First-principles data

## clean Ru(0001), surface Ru atom (bonded to 9 Ru, and to F and Mo of the adsorbate; level with the adsorbate-free surface's top heavy atom) beside intact adsorbed MoF6, areal coverage of 0.99 per square nanometer
RPBE ΔSCF on r²SCAN+rVV10 geometries results
remark: its lab check passed, but had no case like this; at best metastable, as a reacted form is lower
core-level Ru 3d5/2 binding energy (from the Fermi level, calibrated to one measured line): 279.95 eV
core-level Ru 3d5/2 binding-energy shift (relative to the substrate's own line): -0.04 eV

## bare, unpassivated (110) RuAl, surface Ru atom (bonded to 6 Al and 4 Ru, and to Cl of the adsorbate; level with the adsorbate-free surface's top heavy atom; one of 3 alike) beside reacted WCl6 (split into Cl4W (on Al and Ru) and 2 × Cl (on Al and Ru)), areal coverage of 1.00 per square nanometer
r²SCAN ΔSCF on r²SCAN+rVV10 geometries results
remark: its lab check passed, but had no case like this; its calibration, in a metal, may not carry over; other products may be lower
core-level Ru 3d5/2 binding energy (from the Fermi level, calibrated to one measured line): 278.68 eV